Within HSE06-D3(BJ)//r²SCAN+rVV10, the reaction B-O-H* + GaMe3 → B-O-GaMe2* + CH4 (next cycle's ligand exchange; following O-H* + BCl3 → O-BCl2* + HCl and then O-BCl2* + H2O → O-BCl(OH)* + HCl and then O-BCl(OH)* + H2O → O-B(OH)2* + HCl; the grafted B is bonded to one O of the surface) on α-cristobalite SiO2(101) at a hydroxyl coverage of 4.9 nm⁻² (one OH per silanol Si) (1.63 nm² surface cell) is found to have a calculated gap between the highest occupied and lowest unoccupied levels of the unreacted thin slab (surface states included) of 7.70 eV, a slab HOMO energy vs. vacuum before reaction of -8.98 eV, an energy of the slab's lowest unoccupied state relative to the vacuum level before reaction of -1.28 eV, a calculated thin-slab band gap with surface states for the activated complex of 6.22 eV, a calculated band gap of the thin slab after the reaction step (surface states included, any gas-phase product removed) of 6.30 eV and an energy of the slab's highest occupied state with respect to vacuum after reaction and desorption of any gaseous byproduct of -7.41 eV.